Computed values

- CsBeI3 [R3m]: a fit to the RPA's screening (on r²SCAN's bands) inverse range of the screening 1.13 Å⁻¹
- triclinic ordered In<sub>0.5</sub>Ga<sub>1.5</sub>Se<sub>3</sub> [P1]: r2SCAN static dielectric constant 10.6
- orthorhombic CaI<sub>4</sub>Sn [Pmm2]: rev-vdW-DF2 density 4.48 g/cm³, energy above competing phases 56 meV/atom
- NaCaSbTe3 [Imm2]: GW (G₀W₀@r²SCAN) calculated band gap 0.41 eV
- Li3Cu2SbO6 [C2/c]: r2SCAN net magnetic moment 0.00 μB/atom
- monoclinic HfSe<sub>4</sub>Ta [P2/m]: optB86b-vdW volume 23.1 Å³/atom
- trigonal C<sub>2</sub>MoNSc<sub>2</sub> [P-3m1]: PBEsol with the coupling to phonons Sommerfeld coefficient γ 10.83 mJ/(mol K²)
- hexagonal Al<sub>2</sub>Pt<sub>3</sub>Sr [P6/mmm]: isotropic Eliashberg theory in PBEsol superconducting temperature by isotropic Eliashberg theory 0.0 K
- CaN [C2/m]: r²SCAN+rVV10 calculated least direct gap 0.59 eV
- BaIrPtAs2 [I-4m2]: r2SCAN density 10.31 g/cm³, energy above competing phases 157 meV/atom, cohesive energy 4.82 eV/atom, states at Fermi level 0.67 per eV per atom
- monoclinic F<sub>16</sub>SiSn<sub>6</sub> [C2/c]: r²SCAN+rVV10 lowest optical vibration at Γ 17 cm⁻¹, highest vibration at Γ, with the longitudinal shift 752 cm⁻¹, least principal static permittivity 12.64
- rhombohedral As<sub>2</sub>BiKSn [R3m]: r²SCAN+rVV10 formation energy -0.34 eV/atom